| compound | symmetry | case | method | remark | formation energy [eV per atom] |
|---|---|---|---|---|---|
| GaGe₂SbTe₅ | R3m, no. 160 | - | DFT (LDA) | doubtful: it includes the strain energy of another functional's geometry | -0.11 |
| Cu₃LiO₂ | Pn-3m, no. 224 | - | DFT-r2SCAN | - | -0.46 |
| Ge3Si3N8 | Pm | - | DFT (LDA) | - | -1.02 |
| AlPS₄ (aluminum thiophosphate) | - | atomically thin sheet | PET-OMat-S (machine-learned potential) | - | -0.57 |